## BaHN (space group I4mm)
PBEsol results
mh* (harmonic average over directions): 0.718 m0
arithmetic mean of the Voigt and Reuss shear moduli: 19.05 GPa
isotropic Young's modulus in the Voigt–Reuss–Hill (VRH) scheme: 50.86 GPa
c11: 95.92 GPa
c12: 27.19 GPa

## FrMnBr2Cl (space group Cmcm)
r2SCAN+rVV10 results
remark: not the ground state; doubtful
mh* (harmonic average over directions): 1.101 m0

## BeZn3S3Se (space group R3m)
PBEsol results
mh* (harmonic average over directions): 0.388 m0
arithmetic mean of the Voigt and Reuss shear moduli: 35.77 GPa
isotropic Young's modulus in the Voigt–Reuss–Hill (VRH) scheme: 93.02 GPa
c11: 125.7 GPa
c12: 55.28 GPa

## AlScGe2O7 (space group C2)
TASK results
mh* (harmonic average over directions): 3.730 m0

## Cs2ZnI3Cl (space group Immm)
HLE17 results
remark: doubtful
mh* (harmonic average over directions): 5.234 m0

## SnSi5C6 (space group P3m1)
AM05 results
mh* (harmonic average over directions): 0.589 m0

## Sr3VPO8 (space group R3m)
TM results
mh* (harmonic average over directions): 2.429 m0

## Zn4S2SeTe (space group Amm2)
r2SCAN+rVV10 results
mh* (harmonic average over directions): 0.309 m0

## K2GeBr4 (space group C2/m)
PBEsol results
mh* (harmonic average over directions): 1.022 m0
arithmetic mean of the Voigt and Reuss shear moduli: 9.55 GPa
isotropic Young's modulus in the Voigt–Reuss–Hill (VRH) scheme: 24.18 GPa
ν (Hill average): 0.265
longitudinal sound velocity vl (polycrystalline): 2.882 km/s

## HgGa2S2Se2 (space group C2)
TASK results
mh* (harmonic average over directions): 0.441 m0

## NaLa2TaS2O4 (space group P1)
PBEsol results
mh* (harmonic average over directions): 0.853 m0
arithmetic mean of the Voigt and Reuss shear moduli: 33.91 GPa
isotropic Young's modulus in the Voigt–Reuss–Hill (VRH) scheme: 86.72 GPa
maximum phonon frequency at Γ (simulation cell): 671.3 cm-1
ν (Hill average): 0.279
longitudinal sound velocity vl (polycrystalline): 4.401 km/s

## KVBrCl5 (space group Imm2)
PBEsol results
remark: doubtful: the gap is so narrow that the bands may be inverted
mh* (harmonic average over directions): 2.845 m0